cubic molybdenum [No. 229], free-standing [110] nanowire (d = 1.04 nm), 24 atoms/cell, 300 K, I ∥ wire axis; RPBE on rescaled r²SCAN geometries (remark: not checked against measurements); conductance in the ballistic limit (Fermi energy shifted by -0.2 eV) 8.59 G₀; conductance in the ballistic limit (Fermi energy shifted by -0.1 eV) 9.42 G₀; conductance in the ballistic limit (Fermi energy shifted by +0.1 eV) 7.71 G₀; conductance in the ballistic limit (Fermi energy shifted by +0.2 eV) 7.43 G₀